Q: What does PBEsol give for Cu4In3AlO8 [P2/m]?
A: The calculated widest gap near the Fermi level is 0.550 eV and the calculated gap between filled and empty levels is 0.550 eV.

Q: What does r2SCAN give for P$_\text{S}$ in Ga$_{2}$In$_{2}$SSe$_{3}$ [P3m1] (1/4 substitution) (remark: doubtful: the moment doesn't fit the electron count, so bands are partly filled on this k-mesh)?
A: The calculated widest gap near the Fermi level is 0.527 eV and the calculated gap between filled and empty levels is 0.000 eV.

Q: What does r2SCAN give for Si$_\text{Ga}$ in GaInSeTe [R3m] (x_Si = 25%)?
A: The calculated widest gap near the Fermi level is 0.492 eV and the calculated gap between filled and empty levels is 0.000 eV.

Task: estimate the LDA result for F$_\text{i}^{×}$ in β-InCl (calculated in a cell of 24 atoms).
Answer: calculated widest gap near the Fermi level 0.974 eV and calculated gap between filled and empty levels 0.000 eV

Q: What does PBE give for Nb$_\text{Ta}^{×}$ in NbTaMgO$_{6}$ [P-42$_{1}$m] (calculated in a cell of 36 atoms)?
A: The calculated widest gap near the Fermi level is 2.415 eV and the calculated gap between filled and empty levels is 2.415 eV.

Q: What does HSE06 give for ZrSn3S8 [C2/m]?
A: The calculated widest gap near the Fermi level is 1.086 eV and the calculated gap between filled and empty levels is 1.086 eV.

Q: What does PBE0 give for B1 NaF?
A: The calculated widest gap near the Fermi level is 9.239 eV and the calculated gap between filled and empty levels is 9.239 eV.
Measurements on it find a band gap of 11.6 eV (NaCl structure).

Task: estimate the SCAN result for Sn$_\text{Si}^{×}$ (next to 1 Ge, 2 Si and 1 Sn) in SnGeSi$_{6}$ [P-42m] (calculated in a cell of 32 atoms).
Answer: calculated widest gap near the Fermi level 0.251 eV and calculated gap between filled and empty levels 0.251 eV